Simulation summary

Within LC-ωPBE, YScIn2N4 [P4mm] is found to have a lowest zone-center optical phonon frequency (negative if imaginary) of 112.7 cm⁻¹.
Within PET-OMat-S (machine-learned potential), Pb2Si3Ge5 [R3m] is found to have a lowest zone-center optical phonon frequency (negative if imaginary) of 15.86 cm⁻¹.